Compound & Symmetry & System & Theory & Result \\
\hline
MgSnI6 & - & nanosheet & GGA-PBE & EA 5.37 eV \\
hcp Rh & P6_3/mmc & (0001) surface, 10.8 Å film & GGA-PBEsol & surface energy 2.28 J/m^2 \\
tetragonal NaZnP & P4/nmm & Cu-on-Zn substitution, under +3% of biaxial strain in the (001) plane, 1 in 8 & GGA-PBE & theoretical largest gap near EF 0.558 eV; theoretical HOMO-LUMO gap 0.000 eV \\
hexagonal InS & P6_3/mmc & nanosheet, 2 layers & PBE+D3(BJ) & IP 6.12 eV \\